First-principles data

1. ZnSe, substitutional Sn impurity at the Zn site, M_tot = 0 μ_B at q = +2, M_tot = 1 μ_B at q = +1: DD-r²SCAN (remark: such values missed their lab check) emission bandwidth at 0 K for electron capture by a center of charge +2 0.27 eV, emission linewidth at 0 K for hole capture by the +1 charge state 0.24 eV
2. beta-Si₃N₄, substitutional Pd impurity at the Si site, q = -1, S = 3/2, approximate Cs symmetry: PBEsol on HSE06 geometries (remark: the ground state is unsure) total nitrogen spin population 1.45 electrons, total palladium spin population 1.38 electrons, total silicon spin population 0.18 electrons
3. bare Pt(111), surface Pt atom (bonded to 9 Pt, and to As of the adsorbate; 0.1 Å above the adsorbate-free surface's top heavy atom) beside intact adsorbed AsH3, coverage 0.94 per nm²: PBEsol ΔSCF on r²SCAN+rVV10 geometries (remark: its lab check passed, but had no case like this; at best metastable, as a reacted form is lower) Pt 4f7/2 core-level binding energy relative to EF (calibrated against one experimental peak) 71.55 eV, XPS chemical shift of Pt 4f7/2 from the substrate component 0.49 eV
4. Al8SbAs7 (F-43m), interstitial Ru, an ordered alloy: DD-RSH-CAM (remark: a lower state may be missing; a charge may not be stable; this method missed its lab check) upper limit of the stable charge-state range 2 e
5. glassy SiO_x at x = 1.75 (Si₄₀O₇₀ structural model), reaction Si-Si + NH3 → Si-NH2 + H-Si of one molecule with one Si-Si bond, for one 2.31 Å bond taken as typical, between an attacked Si with 3 O and 1 Si nearest neighbours and a leaving Si with 3 O and 1 Si at 104°, 112° and 113° to the bond: r²SCAN on r²SCAN+rVV10 geometries (remark: barely checked against measurements; the glass is a bond-switching model; other bonds change too; probably about 0.2 eV too low, to judge by coupled cluster on molecules) transition-state energy relative to the gas-phase molecule and pristine glass 3.56 eV
6. interstitial H near the interface of amorphous Y2O3 on amorphous SiO2, 3.9 Å into the amorphous SiO2 from interface 1, bonded to 1 O at charge +1, bonded to 1 Si at charge -1: HISS (remark: one site in one model; its depth differs with its charge; the same calculation in HSE06 missed its lab check) defect level (+1/-1) above EV of a-Y₂O₃ 3.52 eV
7. gas-phase formation of TaH₄(CH₃O) and SiH₃OCH₃ from TaH₃(CH₃O)₂ and SiH₄ via ligand exchange: transition-state theory with Eckart tunneling on ωB97M-V//ωB97X-D3(BJ) (remark: not checked against measurements; in ωB97M-V at 300 °C it's limited by the products' separation, so only an upper bound) log10 of the reaction efficiency k/k_coll at 100 °C in the high-pressure limit -16.0, log10 of the reaction efficiency k/k_coll at 200 °C in the high-pressure limit -12.3, log10 of the reaction efficiency k/k_coll at 300 °C in the high-pressure limit -10.0, log10 of the reaction efficiency k/k_coll at 400 °C in the high-pressure limit -8.9
8. amorphous In-Ga oxide (In:Ga = 1:5), O atom (bonded to 1 In and 2 Ga; 2.79 Å from the defect) at an O vacancy (charge +2; the missing O was bonded to 1 In and 2 Ga; nearest metals Ga at 1.9 Å, In at 2.2 Å, Ga at 2.3 Å, Ga at 3.2 Å and Ga at 3.3 Å): r2SCAN (remark: not checked against measurements; a learned potential made the glass; without the cell's charged background, about 0.2 eV higher per unit of positive charge; with the core hole its sign may differ) initial-state O 1s core-level shift (CLS) from the mean O binding energy in the defect-free film 0.04 eV, initial-state contribution to the O 1s binding energy shift, referenced to the same atom with no defect present -0.24 eV
9. entrance-channel complex of the gas-phase WH₂Cl₃ + AlH₃ → WH₃Cl₂ + AlH₂Cl exchange reaction, multiplicity = 2: ωB97M-V//ωB97X-D3(BJ) (remark: not checked against measurements; a structure keeps a stray imaginary mode; strong spin-orbit coupling is left out) relative enthalpy ΔH at 298 K (isolated reactants taken as zero) -113.7 kJ/mol
10. the reaction NiI2* → NiI* + I* on Ni/Si-terminated NiSi(010) (axes b < a < c): rev-vdW-DF2 (remark: this method puts whole depositions too far uphill) surface reaction energy ΔE, each adsorbate in its own cell -0.19 eV
11. clean (0001) surface of cobalt, F atom (bonded to Hf, and to Co of the surface; one of 2 alike) of intact adsorbed HfF4, at a coverage of 1.19/nm²: RPBE ΔSCF on r²SCAN+rVV10 geometries (remark: its lab check passed, but had no case like this) F 1s core-level binding energy relative to EF (calibrated against one experimental peak) 684.08 eV
12. the gas-phase ligand exchange SiH(CH2CH3)(CH3)2 + Zn(C2H5)2 → SiH(CH2CH3)2(CH3) + Zn(C2H5)(CH3): ωB97X-D3(BJ) length of the newly formed Si–C bond in the first product 1.88 angstrom, Mayer bond order (MBO) of the newly formed Si–C bond in the first product 1.07, q_Hirshfeld(Si) in product 1 0.35 e, new Zn–C bond length in the second product 1.94 angstrom, Zn–C Mayer bond order in the second product (new bond) 1.01, Hirshfeld atomic charge of Zn in the second reaction product 0.48 e